Simulation summary

| Compound | Space group | Method | Heat of formation [eV/atom] |
|---|---|---|---|
| ordered TlTe₀.₅S₁.₅ | Pnma | r2SCAN | -0.3 |
| SnTiO₄ | Cmm2 | r2SCAN | -2.6 |
| Li4Sn | R-3m | r2SCAN | -0.4 |
| La₃Si | Pnma | r2SCAN | -0.5 |
| CuPt-ordered In₀.₅Ga₀.₅P | R3m | HSE06 | -0.4 |
| HfFe2Si2 | Pbcm | r2SCAN | -0.5 |
| GaSiO₃ | P-31m | PBEsol | -2.4 |
| Ta₄Ba₃O₁₂ | Im-3m | r2SCAN | -3.2 |